Computed values

AlC2Zr3 MAX phase [P6_3/mmc, hexagonal], point defect Cl_C, 1 in 12 by r2SCAN meta-GGA → a 3.359 angstrom, lattice parameter c 19.90 angstrom, average bond length at the dopant site (6 nearest neighbors) 2.520 angstrom, lattice volume change on a per-atom basis 1.246 %
Ga4GeSb2Te [I-42m, tetragonal], point defect Cd_Ga, 1 in 16 by r2SCAN meta-GGA → a 6.054 angstrom, lattice parameter c 12.21 angstrom, average bond length at the dopant site (4 nearest neighbors) 2.740 angstrom, lattice volume change on a per-atom basis 0.922 %
AgCo2Ir [R-3m, rhombohedral] by DFT (PBEsol) → a 2.655 angstrom, lattice parameter c 51.33 angstrom, calculated density 13.29 g cm⁻³, mean nearest-neighbour (NN) spacing 2.507 angstrom, shortest interatomic contact 2.394 angstrom
S2Ta [R-3m, rhombohedral], point defect Sb_Ta, 1 in 8 by r2SCAN+D3(BJ) → a 3.454 angstrom, lattice parameter c 35.48 angstrom, average bond length at the dopant site (6 nearest neighbors) 2.567 angstrom, lattice volume change on a per-atom basis 3.869 %